Simulation summary

[MEAM (force field)] cubic vanadium [Im-3m], +1.5% uniaxial strain along [111]: energy relative to the unstrained cell = 1.246 meV/atom, uniaxial stress, positive in tension = 1.959 GPa
[EAM (force field)] rhombohedral Ta2W3 [R-3m], -1.5% uniaxial strain along [0001]: energy relative to the unstrained cell = 4.004 meV/atom, uniaxial stress, positive in tension = -5.252 GPa
[PBEsol] monoclinic ordered HfTe0.25Se0.75 [C2], -1.6% biaxial strain in the (010) plane: energy relative to the unstrained cell = 8.038 meV/atom, mean in-plane stress, positive in tension = -3.986 GPa
[r2SCAN] rhombohedral Cu2NbVO6 [R3], -4.5% uniaxial strain along [0001], other dimensions held: energy relative to the unstrained cell = 14.39 meV/atom, uniaxial stress, positive in tension = -9.456 GPa
[HSE06] orthorhombic Ba4Mg4AsP3O2 [Amm2], -4.5% biaxial strain in the (010) plane, other dimensions held (remark: doubtful: two programs disagree under PBEsol): energy relative to the unstrained cell = 43.03 meV/atom
[MACE-MPA-0 (machine-learned potential)] orthorhombic MnFe8Pt2Pd [Amm2], +6.75% shear strain between [001] and [010] (remark: not the ground state): energy relative to the unstrained cell = 3.434 meV/atom, shear stress = 1.383 GPa
[r2SCAN] tetragonal ScTiPd6 [P4/mmm], -1% biaxial strain in the (001) plane: energy relative to the unstrained cell = 1.829 meV/atom, mean in-plane stress, positive in tension = -2.119 GPa
[PET-OMat-S+D3(BJ) (machine-learned potential)] rhombohedral CsRb4CuSb2 [R-3m], +0.75% shear strain between [0001] and [1-100]: energy relative to the unstrained cell = 0.017 meV/atom, shear stress = 0.019 GPa
[SOGGA11] SnSb2O6 [C2/c], -0.8% biaxial strain in the (001) plane: energy relative to the unstrained cell = 1.459 meV/atom, mean in-plane stress, positive in tension = -1.639 GPa
[PET-OMat-S (machine-learned potential)] orthorhombic TaVIr10 [Imm2], +2.4% biaxial strain in the (001) plane: energy relative to the unstrained cell = 29.70 meV/atom, mean in-plane stress, positive in tension = 13.03 GPa
[PET-OMAD-S (machine-learned potential)] orthorhombic Bi2GeO5 [Cmc21], -2% biaxial strain in the (100) plane: energy relative to the unstrained cell = 3.767 meV/atom, mean in-plane stress, positive in tension = -2.336 GPa
[PET-OMat-S (machine-learned potential)] IrRh5Al8 [P2/m], +1.5% biaxial strain in the (001) plane, other dimensions held: energy relative to the unstrained cell = 7.185 meV/atom, mean in-plane stress, positive in tension = 4.917 GPa
[PET-OMat-S (machine-learned potential)] GaNbO4 [C2/m], +0.75% uniaxial strain along [100]: energy relative to the unstrained cell = 0.311 meV/atom, uniaxial stress, positive in tension = 1.039 GPa
[PET-OMAD-S (machine-learned potential)] tetragonal strontium orthostannate [P42/ncm], +2.4% biaxial strain in the (001) plane: energy relative to the unstrained cell = 8.234 meV/atom, mean in-plane stress, positive in tension = 3.590 GPa
[rev-vdW-DF2] PdNiGe2 [P21/m], -3.6% uniaxial strain along [001] (remark: doubtful): energy relative to the unstrained cell = 6.151 meV/atom
[LDA] paratellurite (tellurium dioxide), +2% uniaxial strain along [001], other dimensions held: energy relative to the unstrained cell = 2.005 meV/atom, uniaxial stress, positive in tension = 2.740 GPa
[r2SCAN] trigonal GeSi2 [P-3m1], +2.4% biaxial strain in the (0001) plane: energy relative to the unstrained cell = 15.82 meV/atom, mean in-plane stress, positive in tension = 4.951 GPa
[N12] trigonal SrRu2O6 [P-31m], +0.75% biaxial strain in the (11-20) plane: energy relative to the unstrained cell = 0.514 meV/atom, mean in-plane stress, positive in tension = 0.967 GPa
[SevenNet-l3i5 (machine-learned potential)] tetragonal Ru2Ir9Co [P4/mmm], +1% biaxial strain in the (100) plane, other dimensions held: energy relative to the unstrained cell = 6.041 meV/atom, mean in-plane stress, positive in tension = 6.607 GPa
[PET-OMat-S (machine-learned potential)] triclinic SnGe2C3Si2 [P1], -1.2% biaxial strain in the (001) plane: energy relative to the unstrained cell = 3.174 meV/atom, mean in-plane stress, positive in tension = -2.987 GPa
[rev-vdW-DF2] Bi8Te3 [R-3m], -3% uniaxial strain along [0001]: energy relative to the unstrained cell = 3.012 meV/atom, uniaxial stress, positive in tension = -0.932 GPa
[PBEsol] cubic RhCo7 [Fm-3m], +1.5% biaxial strain in the (001) plane: energy relative to the unstrained cell = 4.172 meV/atom, mean in-plane stress, positive in tension = 3.973 GPa
[r²SCAN+rVV10] triclinic C5H13N3O3 [P-1], -1% biaxial strain in the (001) plane: energy relative to the unstrained cell = 0.322 meV/atom, mean in-plane stress, positive in tension = -0.442 GPa
[PET-OMat-S (machine-learned potential)] monoclinic CsK2TlCl4 [P2/m], +1.5% biaxial strain in the (010) plane: energy relative to the unstrained cell = 1.273 meV/atom, mean in-plane stress, positive in tension = 0.380 GPa